Calculations on a neutral silicon vacancy defect (Vac_Si) in Ta3SiC4 (P-43m) (supercell size: 32 atoms, reference: pure elements) with SevenNet-0 (machine-learned potential) yield a defect formation enthalpy ΔH_f of 4.47 eV.
Calculations on a neutral zirconium-on-hafnium antisite defect (Zr_Hf) in ordered Hf0.5Zr0.5C (P4/mmm) (supercell size: 32 atoms, reference: pure elements) with MACE-MPA-0 (machine-learned potential) yield a defect formation enthalpy ΔH_f of 0.29 eV.
With SevenNet-l3i5 (machine-learned potential), we obtain for a neutral scandium vacancy defect (Vac_Sc) (site 1 of 2) in YSc4N5 (C2/m) (supercell size: 30 atoms, reference: pure elements) a defect formation enthalpy ΔH_f of 7.98 eV.
With MACE-MPA-0 (machine-learned potential), we obtain for a neutral Ge vacancy in Ge2N2O (Cm) (30-atom cell, from the pure elements) a defect formation enthalpy ΔH_f of 8.59 eV.
With LDA, we obtain for a neutral selenium-on-tin antisite defect (Se_Sn) (next to 4 S and 2 Se) in ordered ZrSnS2.5Se1.5 (Cm) (supercell size: 24 atoms, reference: pure elements) (remark: doubtful: it includes the strain energy of another functional's geometry) a defect formation enthalpy ΔH_f of 1.65 eV.
Calculations on a neutral hafnium vacancy defect (Vac_Hf) (site 1 of 2) in ordered Hf0.75Zr0.25O2 (I-42m) (supercell size: 24 atoms, reference: pure elements) with AM05 (remark: doubtful: it includes the strain energy of another functional's geometry) yield a defect formation enthalpy ΔH_f of 16.93 eV.
Calculations on a neutral germanium vacancy defect (Vac_Ge) (site 6 of 9) in ordered Sn0.1Ge0.9 (Cm) (Sn-rich environment, 30 atoms per supercell) with PBEsol (remark: doubtful) yield a defect formation enthalpy ΔH_f of 2.21 eV.
Calculations on a neutral silicon vacancy defect (Vac_Si) (site 3 of 3) in GeSi5 (I-4m2) (Ge-rich environment, 30 atoms per supercell) with revPBE yield a defect formation enthalpy ΔH_f of 3.29 eV.
Calculations on a neutral nickel vacancy defect (Vac_Ni) in vaesite (nickel disulfide) (Ni-rich environment, 24 atoms per supercell) with MACE-MPA-0 (machine-learned potential) yield a defect formation enthalpy ΔH_f of 0.71 eV.
Calculations on a neutral silicon vacancy defect (Vac_Si) (site 4 of 8) in ordered Ge0.2Si0.8 (R3m) (Ge-rich environment, 40 atoms per supercell) with PET-OMAD-S (machine-learned potential) yield a defect formation enthalpy ΔH_f of 3.02 eV.
With LDA, we obtain for a neutral mercury vacancy (Vac_Hg) (14-fold site) in mercury (P6/mmm) (supercell size: 27 atoms, reference: pure elements) (remark: doubtful: it includes the strain energy of another functional's geometry) a defect formation enthalpy ΔH_f of 0.40 eV.
With rSCAN, we obtain for a neutral chlorine vacancy defect (Vac_Cl) in Na3Cl2Br (I4/mmm) (supercell size: 30 atoms, reference: pure elements) (remark: doubtful: it includes the strain energy of another functional's geometry) a defect formation enthalpy ΔH_f of 4.94 eV.
With r2SCAN, we obtain for a neutral copper-on-tellurium antisite defect (Cu_Te) in CuBiOTe (P4/nmm) (supercell size: 32 atoms, reference: pure elements) (remark: doubtful: it includes the strain energy of another functional's geometry) a defect formation enthalpy ΔH_f of 2.55 eV.
Calculations on a neutral H interstitial in GaAl3N4 (Pmc21) (32-atom cell, from the pure elements) with PET-OMat-S (machine-learned potential) yield a defect formation enthalpy ΔH_f of 2.18 eV.
Calculations on a neutral Na vacancy in Na2H (P-3m1) (27-atom cell, H-rich) with PBEsol+D3(BJ) (remark: doubtful: it includes the strain energy of another functional's geometry) yield a defect formation enthalpy ΔH_f of 0.32 eV.
With LDA, we obtain for a neutral Hg vacancy in Hg2SSe (P-4m2) (32-atom cell, from the pure elements) a defect formation enthalpy ΔH_f of 1.85 eV.
Calculations on a neutral rubidium-on-gold antisite defect (Rb_Au) in Rb3AuO2 (R-3c) (supercell size: 24 atoms, reference: pure elements) with PBE yield a defect formation enthalpy ΔH_f of 1.37 eV.
Calculations on a neutral In vacancy in InGaPAs (P3m1) (36-atom cell, from the pure elements) with PBEsol yield a defect formation enthalpy ΔH_f of 2.31 eV.
Calculations on a neutral Fe interstitial in RuFeCl6 (P-31m) (24-atom cell, from the pure elements) with rev-vdW-DF2 yield a defect formation enthalpy ΔH_f of -0.04 eV.
Calculations on a neutral silicon vacancy defect (Vac_Si) (site 3 of 4) in ordered Si1.5Ge0.5C (Pmm2) (supercell size: 24 atoms, reference: pure elements) with revPBE (remark: doubtful: it includes the strain energy of another functional's geometry) yield a defect formation enthalpy ΔH_f of 0.14 eV.
Calculations on a neutral barium vacancy defect (Vac_Ba) in PbFCl-type BaFCl (supercell size: 24 atoms, reference: pure elements) with PBE+D3(BJ) (remark: doubtful: it includes the strain energy of another functional's geometry) yield a defect formation enthalpy ΔH_f of 11.59 eV.
Calculations on a neutral palladium vacancy defect (Vac_Pd) in CaPd2As2 (I4/mmm) (supercell size: 25 atoms, reference: pure elements) with r2SCAN yield a defect formation enthalpy ΔH_f of 0.58 eV.
Calculations on a neutral Ge-on-Sn antisite (4-fold site) in GeSn5N8 (F-43m) (28-atom cell, from the pure elements) with PBE (remark: doubtful: it includes the strain energy of another functional's geometry) yield a defect formation enthalpy ΔH_f of -0.56 eV.
Calculations on a neutral Rh vacancy in RhCuAl4 (I422) (24-atom cell, from the pure elements) with PBE yield a defect formation enthalpy ΔH_f of 2.71 eV.
With PET-OMAD-S (machine-learned potential), we obtain for a neutral niobium vacancy defect (Vac_Nb) in ordered Ta0.5Nb0.5C (P4/mmm) (supercell size: 32 atoms, reference: pure elements) a defect formation enthalpy ΔH_f of 4.38 eV.
With LDA, we obtain for a neutral molybdenum vacancy defect (Vac_Mo) in TaWMo2Se8 (P-6m2) (supercell size: 36 atoms, reference: pure elements) (remark: doubtful: it includes the strain energy of another functional's geometry) a defect formation enthalpy ΔH_f of 5.39 eV.
With PBEsol, we obtain for a neutral palladium interstitial (Pd_i) in La2Pd2Cd (P4/mbm) (supercell size: 30 atoms, reference: pure elements) a defect formation enthalpy ΔH_f of 0.14 eV.
With PET-OMat-S (machine-learned potential), we obtain for a neutral interstitial copper atom (Cu_i) in Pb3S2Se (I4/mmm) (supercell size: 30 atoms, reference: pure elements) a defect formation enthalpy ΔH_f of 1.03 eV.
With LDA, we obtain for a neutral silicon-on-titanium antisite defect (Si_Ti) (site 1 of 2) in ordered Zr0.25Ti0.75Si2 (C222) (supercell size: 24 atoms, reference: pure elements) a defect formation enthalpy ΔH_f of 4.10 eV.
Calculations on a neutral Zr-on-Si antisite (next to 2 Hf, 5 Si, 2 Ti and 1 Zr) in HfZrTi2Si8 (C222) (36-atom cell, from the pure elements) with PET-OMat-S (machine-learned potential) yield a defect formation enthalpy ΔH_f of 0.85 eV.
Calculations on a neutral Al-on-Ga antisite (site 4 of 4) in Ga4AlSb5 (Cm) (30-atom cell, from the pure elements) with PBE (remark: doubtful) yield a defect formation enthalpy ΔH_f of 0.01 eV.
Calculations on a neutral silver-on-tin antisite defect (Ag_Sn) (site 1 of 2) in AgCu3Ni2Sn2 (Pm) (supercell size: 32 atoms, reference: pure elements) with r2SCAN (remark: doubtful: it includes the strain energy of another functional's geometry) yield a defect formation enthalpy ΔH_f of 0.37 eV.